DFT results

compound & symmetry & case & method & result \\
\hline
rhombohedral Ca2NiMnO6 & R3 & element: Li & derived from the filling of voids (a learned potential's choice of filling) & Li insertion capacity 90 mAh/g \\
LaNi4F12 & Im-3 & - & r²SCAN & formation energy per atom -2.66 eV per atom \\